reaction Si3H8* + Cl* → SiH3SiH2SiH2* + HCl* on Si-terminated C54-TiSi2(111) precovered with 10.3 Cl per nm², cell cross-section 1.36 nm^2 by RPBE//rev-vdW-DF2 (remark: the surface itself rearranges; the layer rearranges into a lower form than its reference; an adsorbed state may be short-lived; it may split as it lands; the layer has a lower arrangement that the search missed; the barrier may be too high, as the path starts above the reactants' lowest state; may include a further rebuilding of the surface) => transition-state energy relative to the separately adsorbed reactants 3.58 eV
gas-phase ion-pair formation e⁻ + GeH2(tBu) → GeH(tBu)⁺ + H⁻ + e⁻ by PBE0-D3(BJ)//ωB97X-D3(BJ) (remark: not checked against measurements) => thermochemical threshold at 0 K 9.46 eV
otherwise H-covered 4H-SiC(0001) with bilayer steps, reaction CH3* + H* → CH4(g) (recombinative desorption) at two neighbouring atoms of a step's edge (C-CH3 and C-H), 2.62 nm² cell by rev-vdW-DF2//r2SCAN+rVV10 (remark: r2SCAN+rVV10 missed its lab check on barriers; a higher saddle may lie on the way; a spin crossing wasn't calculated; its electronic state is in doubt; the saddle covers only part of the step) => reverse reaction barrier relative to the adsorbed product state 0.64 eV
NH₃ on Co(0001), cell cross-section 0.85 nm^2 by harmonic free energies on rev-vdW-DF2 (remark: not checked against measurements; rough, and ignores reactions) => θeq(200 °C, 10 Pa NH₃) 0.0 per nm², θeq(300 °C, 10 Pa NH₃) 0.0 per nm², θeq(400 °C, 10 Pa NH₃) 0.0 per nm²
Ni replacing Al at the coincidence interface between NiAl(110) and Ru(0001), a single antisite atom per 0.93 nm², 8:15 in-plane cell ratio, misoriented by 30°, Ru strained -0.2%/-2.2% by r²SCAN (remark: not checked against measurements; an idealized interface, with no sites tried inside the Ru; the conductor would break within itself first) => surface segregation energy of an antisite defect in bulk NiAl to the NiAl fracture surface, negative if bound 0.00 eV
gaseous GeCl3(NMe2)⁻, doublet, anion of: trichloro(dimethylamino)germane by ωB97X-D3(BJ) => shortest center-to-ligand Ge-Cl distance 2.226 Å, largest Ge–Cl separation between centre and ligand 2.399 Å, Ge-N internuclear distance 1.861 Å, narrowest Cl–Ge–Cl angle 100 °, θ_max(Cl–Ge–Cl) 148 °, smallest Cl–Ge–N bond angle 97 °
reaction Ti(N(CH3)2)2(C2H5)Cl* → Ti(N(CH3)2)2(C2H4)Cl* + H* on Al-terminated Al3Ti(110) by r2SCAN+rVV10//rev-vdW-DF2 (remark: this method puts whole depositions too far uphill) => reaction energy E_rxn, non-interacting separate adsorbates 0.50 eV
the reaction RuCl2(CO)* → RuCl2* + CO* on Al-terminated RuAl(100) by harmonic transition-state theory on r2SCAN+rVV10//rev-vdW-DF2 (remark: the same calculation in rev-vdW-DF2 missed its lab check on barriers; the saddle has no imaginary mode on a rigid slab) => log₁₀ of the forward rate constant kf (s⁻¹) at 200 °C -9.9, log₁₀ of the forward rate constant kf (s⁻¹) at 300 °C -5.8, log₁₀ of the forward rate constant kf (s⁻¹) at 400 °C -2.8, lg(k_rev/s⁻¹) at 300 °C, site-normalised, unit coverages 7.7